First-principles data

formula  symmetry  theory  remark  ΔEf [eV per atom]  measured
PbSrHfZrO6  F-43m  PBEsol  -  -2.9  -
WSnS4  P-3m1  optB86b-vdW  -  -0.5  -
Sc3GaO6  R3  r²SCAN  doubtful: it includes the strain energy of another functional's geometry  -3.4  -
ordered In0.75Ga0.25Te0.25Se0.75  P3m1  PBE+D3(BJ)  -  -0.4  -
filled skutterudite LaOs4As12  -  PBE  -  -0.4  -
Ba2VO4  P21/c  PBE+U  -  -3.0  -
GaInN2  R-3m  MACE-MPA-0 (machine-learned potential)  -  0.1  -
VNbC2  P4/mmm  RPBE  -  -0.5  -
ordered AlTe0.5Se0.5  R3m  LDA  -  -0.5  -
HfZrCrN3  P3m1  r²SCAN+rVV10  doubtful: it includes the strain energy of another functional's geometry  -1.6  -
Mn3FeNi12  P4/mmm  LDA  -  0.0  -
C11b NbSi2  -  MACE-MPA-0 (machine-learned potential)  -  -0.5  NbSi2 (P6222): formation enthalpy -32.1 kcal/mol (298 K)